Computed values

According to r²SCAN+rVV10, Tl2Ba3I8 (C2/m) has a mean net atomic charge of Tl from Bader analysis of 0.61 e, a mean net atomic charge of Ba from Bader analysis of 1.50 e and a mean net atomic charge of I from Bader analysis of -0.72 e.
According to r²SCAN+rVV10, La3GeN (P4/mbm) has an imaginary part of the interband dielectric function at 0.5 eV of 26, an imaginary part of the interband dielectric function at 0.75 eV of 23, an imaginary part of the interband dielectric function at 1 eV of 16, an imaginary part of the interband dielectric function at 1.25 eV of 16, an imaginary part of the interband dielectric function at 1.5 eV of 16 and an imaginary part of the interband dielectric function at 2 eV of 13.
At the r²SCAN+rVV10 level, the sodium indium gallium bromide NaInGa2Br8 (P-3) shows an average volume of sodium atoms by Bader partitioning of 9.4 Å^3, an average volume of indium atoms by Bader partitioning of 35.5 Å^3, an average volume of gallium atoms by Bader partitioning of 12.5 Å^3 and an average volume of bromine atoms by Bader partitioning of 38.0 Å^3.
According to r²SCAN+rVV10 shifted to the HSE06 gap, Ba2SnSbAs (P2_1/m) has a refractive index in the long-wavelength limit of 3.18, an electronic dielectric constant of 10.1, a refractive index n (λ = 589 nm) of 3.84, a Δn (long-wavelength limit) of 0.518, a 589 nm birefringence of 0.371 and an E_onset (direct absorption, α = 1/μm) of 1.32 eV.
According to DFT (r2SCAN), Ag3SbS4 (I-42m) has a 4d orbital population per Ag atom (occupied states) of 9.8, a centre of gravity of the occupied Ag 4d states with respect to the top of the valence band of -3.13 eV, a 5s orbital population per Sb atom (occupied states) of 1.4, a centre of gravity of the occupied Sb 5s states with respect to the top of the valence band of -11.06 eV, a 5p orbital population per Sb atom (occupied states) of 2.4 and a 3p orbital population per S atom (occupied states) of 4.8.
At the DFT (r2SCAN) level, intermetallic BaLaCu10 (Pmmm) shows an imaginary part of the interband dielectric function at 3 eV of 9.9 and an imaginary part of the interband dielectric function at 5 eV of 6.6.
According to DFT (r2SCAN), the 99Ru Mössbauer effect in intermetallic Nb3Ru (Fm-3m) has a Ru Mössbauer isomer shift with respect to ruthenium metal of 0.08 mm/s and a signed quadrupole coupling constant (QCC) of Ru of 0.00 mm/s.
At the r²SCAN+rVV10 shifted to the HSE06 gap level, the rubidium sodium scandium chloride RbNaScCl5 (C2/c) shows a refractive index in the long-wavelength limit of 1.66, an electronic dielectric constant of 2.77, a refractive index n (λ = 589 nm) of 1.69, a Δn (long-wavelength limit) of 0.021, a 589 nm birefringence of 0.023 and an Abbe number of 34.
At the DFT (r2SCAN) level, Sr2GaSbS5 (Cmc2_1) shows an absolute value of the nuclear quadrupole coupling constant of antimony of 228 MHz and a frequency of the uppermost Sb NQR line of 68.4 MHz.
At the DFT (r2SCAN) level, CrMnRu2 (Amm2) shows a single-crystal elastic constant C44 of 57.3 GPa, a single-crystal elastic constant C55 of 125 GPa and a single-crystal elastic constant C66 of 118 GPa.
At the DFT (r2SCAN) level, the barium gold aluminum germanide Ba2Au6AlGe (Immm) shows a wavelength of the dip in R(λ) of 440 nm and a reflectivity at the dip of 40 %.
At the DFT (r2SCAN) level, the iridium boride Ir2B3 (P6_3/mmc) shows a bulk elastic modulus of 301 GPa.